Computed values

According to hybrid DFT (HSE06), the Mo-W-Co-Ni compound MoWCo4Ni2 [Cmmm] ((010)-plane biaxial strain: +2.4%) has a calculated energy band gap of 0.00 eV.
According to DFT (r2SCAN), La4AsSe2S [Fmmm] has a calculated energy band gap of 0.00 eV.
According to vdW-DF3-opt2, gold monosulfide [Fm-3m] has a calculated energy band gap of 0.00 eV.
According to PBEsol+DMFT, the Fe-Pt-Ni compound Fe3Pt2Ni5 [P4/mmm] has a calculated energy band gap of 0.00 eV.
At the hybrid DFT (HSE06) level, CaPTeY [R3m] shows a calculated energy band gap of 1.03 eV.
According to DFT (LDA), the Hf-Rh-Hg compound Hf2RhHg3 [P4mm] has a calculated energy band gap of 0.00 eV.
At the HISS level, thiourea [P21/c] (pressure: 4 GPa) shows a calculated energy band gap of 5.69 eV.
According to HSE06+D3, C6H8O4 [P1] ((010) biaxial strain, ε∥ = +3.6%, ε⊥ = 0) has a calculated energy band gap of 5.01 eV.